Simulation summary

At the HSE06 level, O vacancy in the vicinity of the a-HfO2/a-La2O3 interface (site in the amorphous La2O3 film, 4.9 Å off interface 1, CN = 4 (La)) (remark: one site in one model; the glass itself may hold the carrier; this method missed its lab check; includes rebonding) shows a vertical level above valence band of amorphous La2O3 (charge 0 to -1) of 4.90 eV, a relaxation energy after the vertical transition (charge 0 to -1) of 0.53 eV, a vertical level above valence band of amorphous La2O3 (charge -1 to 0) of 3.76 eV, a relaxation energy after the vertical transition (charge -1 to 0) of 0.61 eV and a mass-weighted displacement ΔQ between the charge states (0/-1) of 4.1 amu^½ Å.